## orthorhombic lanthanum scandium oxide
an optimally tuned hybrid (PBE-based, with a spin-orbit correction) results
computed excess of the least direct gap over the band gap, by the optimally tuned hybrid: 0.00 eV

## film of orthorhombic Ba3P4(110) on cubic MgO(100)
r2SCAN+rVV10 results
work of separation: 0.447 J/m²
shortest distance across: 2.73 Å
interface dipole: 0.0980 eV

## C2/c Li3TaO4(010) on Pm-3m BaSnO3(100), fit 2
r2SCAN+rVV10 with HSE06 band edges results
valence offset (film less substrate): -0.434 eV
conduction offset (film less substrate): 3.14 eV

## rhombohedral YOF(0001)/tetragonal BaO2(001) heterostructure
r2SCAN+rVV10 with HSE06 band edges results
valence offset (film less substrate): -2.12 eV
conduction offset (film less substrate): 0.678 eV

## TiAl/Si(001) stack
r2SCAN with HSE06 band edges results
remark: this method failed a lab check: a barrier's change between two nitrides or other such compounds on Si or Ge
electron barrier: 0.296 eV
hole barrier: 0.823 eV

## Cd2Ge2AsP3 (C2)
derived from HSE06 and from an estimate of the branch point (r2SCAN) results
shifted height of the branch point above the conduction-band bottom: -0.985 eV

## tetragonal CaWO4(001)/orthorhombic Ta3N5(110) heterostructure
r2SCAN+rVV10 with HSE06 band edges results
valence offset (film less substrate): -2.16 eV
conduction offset (film less substrate): 1.18 eV

## Fm-3m HfN(100) on P4/mmm NbIr(110)
r2SCAN+rVV10 results
work of separation: 3.45 J/m²
shortest distance across: 2.49 Å
contact potential: -2.07 eV

## orthorhombic CaTiO3(010)/cubic Si(100) heterostructure, fit 2
r2SCAN+rVV10 with HSE06 band edges results
valence offset (film less substrate): -2.75 eV
conduction offset (film less substrate): 0.0628 eV

## cubic SrF2(110)/rhombohedral BaTiO3(11-20) heterostructure, fit 2
r2SCAN+rVV10 with HSE06 band edges results
valence offset (film less substrate): -2.96 eV
conduction offset (film less substrate): 2.45 eV

## orthorhombic AgCuS(010)/tetragonal BiOBr(001) heterostructure
r2SCAN+rVV10 with HSE06 band edges results
valence offset (film less substrate): 1.76 eV
conduction offset (film less substrate): 0.0957 eV

## film of tetragonal ZnGeAs2(110) on cubic KBr(110)
r2SCAN+rVV10 results
work of separation: 0.264 J/m²
shortest distance across: 2.47 Å
interface dipole: 1.41 eV

## Ibam Ba2ZnAs2(010) on F-43m BN(110)
r2SCAN+rVV10 with HSE06 band edges results
valence offset (film less substrate): 4.05 eV
conduction offset (film less substrate): -0.630 eV

## film of rhombohedral RbErO2(0001) on cubic ZnAl2S4(111)
r2SCAN+rVV10 results
work of separation: 1.71 J/m²
shortest distance across: 1.80 Å
interface dipole: -5.10 eV

## a-Zr0.8Ga0.2O1.63N0.18/4H-SiC insulator-semiconductor interface
r2SCAN with hybrid band edges results
remark: a learned potential made the glass
hole barrier: 1.27 eV

## film of hexagonal Ti2AlC(0001) on cubic CaF2(111)
r2SCAN+rVV10 results
shortest distance across: 2.23 Å
interface dipole: 2.43 eV

## Cd(0001) coating on anti-anatase-structured Mo2N(100)
r2SCAN+rVV10 results
work of separation: 1.88 J/m²
work of adhesion (at most twice the metal's surface energy): 0.919 J/m²
contact angle: 0 degrees
spacing: 2.60 Å

## Pnma AlO2H(100) on P63/m Si3N4(11-20)
r2SCAN+rVV10 with HSE06 band edges results
valence offset (film less substrate): -0.762 eV
conduction offset (film less substrate): 1.30 eV

## film of tetragonal InGaAs2(100) [zincblende (110)] on trigonal Mg3Nb6O11(01-12)
r2SCAN+rVV10 results
work of separation: 1.32 J/m²
shortest distance across: 2.06 Å
interface dipole: 1.37 eV

## P63/mcm Ta5N6(0001) on I4/mcm SrS2(001)
r2SCAN+rVV10 results
shortest distance across: 2.35 Å
interface dipole: -1.83 eV

## film of tetragonal ZrSiSe(001) on rhombohedral Sb2TeSe2(0001)
r2SCAN+rVV10 results
remark: this method failed a lab check: work of separation
work of separation: 0.339 J/m²

## film of cubic Fe3O4(100) on tetragonal MgGeAs2(001)
r2SCAN+rVV10 results
shortest distance across: 2.04 Å
interface dipole: -1.08 eV

## cubic AlAs(110)/monoclinic Cu2SiSe3(010) heterostructure, fit 2
r2SCAN+rVV10 with HSE06 band edges results
valence offset (film less substrate): -0.337 eV
conduction offset (film less substrate): 0.230 eV

## film of orthorhombic NiSb2(010) on tetragonal CuAl2(110), fit 4
r2SCAN+rVV10 results
work of separation: 1.39 J/m²
shortest distance across: 2.37 Å
contact potential: 0.0924 eV

## rhombohedral RbSmO2(10-11)/cubic MgTe2(110) heterostructure
r2SCAN+rVV10 with HSE06 band edges results
remark: 4f levels left out
valence offset (film less substrate): -1.00 eV
conduction offset (film less substrate): 2.14 eV

## Fm-3m Au(100) on C2/m SrBi2O4(100)
r2SCAN+rVV10 results
shortest distance across: 2.64 Å
interface dipole: 1.44 eV

## film of orthorhombic BaBr2(001) on trigonal SiO2(10-10)
r2SCAN+rVV10 results
shortest distance across: 2.26 Å

## film of rhombohedral BaGeF6(11-20) on rhombohedral Al2O3(0001)
r2SCAN+rVV10 results
work of separation: 0.869 J/m²
shortest distance across: 1.79 Å
interface dipole: 1.26 eV

## tetragonal SnO(001)/tetragonal HfO2(001) heterostructure, fit 2
r2SCAN+rVV10 with HSE06 band edges results
valence offset (film less substrate): 4.70 eV
conduction offset (film less substrate): -1.37 eV

## cubic CdSe(100)/orthorhombic Ba2PdF6(100) heterostructure
r2SCAN+rVV10 with HSE06 band edges results
valence offset (film less substrate): 2.03 eV
conduction offset (film less substrate): -0.609 eV

## cubic Li2Te(111)/cubic BaSnO3(110) heterostructure
r2SCAN+rVV10 with HSE06 band edges results
valence offset (film less substrate): 2.67 eV
conduction offset (film less substrate): 3.01 eV

## P-3m1 CaMg2As2(0001) on C2/c BiVO4(010)
r2SCAN+rVV10 results
work of separation: 1.12 J/m²
shortest distance across: 1.99 Å
interface dipole: -1.43 eV